Calculated properties

h-BN (P63/mmc), Mg on B's site next to O on N's site, at the measured lattice, charge +1, spin 1/2, about Cs symmetry
functional: r2SCAN on HSE06 geometries
spin population summed over all B atoms: 0.02 electrons
spin population summed over all Mg atoms: 0.00 electrons
spin population summed over all N atoms: 0.98 electrons
spin population summed over all O atoms: 0.00 electrons